DFT results

a-Ga-Zn-O (cation ratio Ga:Zn = 1:1), Zn atom (with a share of the trapped electrons; neighbours O at 1.94 and 1.99 Å; nearest metal Zn at 2.38 Å; 1.77 Å from the defect) at an O vacancy (charge 0; the missing O was bonded to 4 Zn; nearest metals Zn at 1.8 Å, Zn at 1.8 Å, Zn at 1.9 Å, Zn at 3.0 Å and Ga at 3.3 Å)
functional: HSE06 ΔSCF on r2SCAN geometries
remark: not checked against measurements; a learned potential made the glass
Zn 2p core-level binding energy shift relative to the Zn average in the defect-free film: 0.25 eV